Computed values

| Compound | Case | Functional | Remark | Result |
|---|---|---|---|---|
| free pair of neutral indium and antimony atoms | lowest electronic state found, spin-unrestricted | scalar-relativistic r2SCAN | spin-contaminated, so the true ground state's may differ | twice the total spin projection (2S_z) at 0.9 Å 0.00 |
| gas-phase reaction [Ti(NH2)4]2 → 2 Ti(NH2)4 | - | r2SCAN-D4//PBE0-D3(BJ) | not checked against measurements | reaction enthalpy for dissociation at 298 K 97.2 kJ/mol |